1. hafnium aluminum phosphide (Hf$_{4}$AlP) (I422, tetragonal): SevenNet-0 (machine-learned potential) elastic constant C44 53.34 GPa, Poisson's ratio (Hill average) 0.332, longitudinal speed of sound in a polycrystal 4.122 km/s, transverse speed of sound in a polycrystal 2.068 km/s, elastic Debye temperature 259.7 K